DFT results

InGa$_{5}$P$_{3}$As$_{3}$ in P3m1, under 3 GPa pressure
functional: r2SCAN
volume: 21.8 Å³ per atom

Hf$_{4}$Ni$_{7}$Ge$_{6}$ in Im$\bar{3}$m
functional: PET-OMat-S (machine-learned potential)
shear modulus (Hill average): 54.46 GPa
Young's modulus (Hill average): 146.8 GPa
elastic constant C11: 230.1 GPa
elastic constant C12: 125.3 GPa
elastic constant C44: 55.88 GPa
Poisson's ratio (Hill average): 0.347

YAlN$_{2}$ in C2/m
functional: PBE
mean distance from the Y site to its 4 nearest neighbours: 2.301 Å

V$_{9}$W$_{4}$As in P6$_{3}$/mmc
functional: PBE
lattice constant a: 7.805 Å
lattice constant c: 8.236 Å

α-quartz germania, under biaxial strain of +2.4% in the (0001) plane, other dimensions fixed
functional: mBJ
calculated smallest direct gap: 5.882 eV
expt.: unstrained GeO2 (hexagonal, quartz type, P3121): band gap = 6.6 eV

CuAu-I-type MnPd
functional: PBE
remark: not the ground state
resistivity times mean free path, ρλ (mean over directions): 10.90 10⁻¹⁶ Ω m²
resistivity times mean free path, ρλ (in the basal plane): 14.15 10⁻¹⁶ Ω m²
resistivity times mean free path, ρλ (along c): 7.471 10⁻¹⁶ Ω m²

MgCuP in Pnma, shear strain of +5.4% between the [001] and [010] directions
functional: HSEsol
calculated band gap: 0.62 eV

TaV2WCN3 in P3m1
functional: PBE
volume: 9.8 Å³ per atom

In4Sb3P in P-43m
functional: AM05
remark: without LO-TO splitting
top optical phonon: 270 cm⁻¹

SiGe in Ama2
functional: SevenNet-0 (machine-learned potential)
volume: 21.8 Å³ per atom

LiBi in P4/mmm
functional: r2SCAN
bulk modulus: 38 GPa

GaAlP$_{2}$ in P3m1, +1.6% strain applied along the [0001] axis
functional: r2SCAN
hole mass (harmonic mean over directions): 0.335 m_e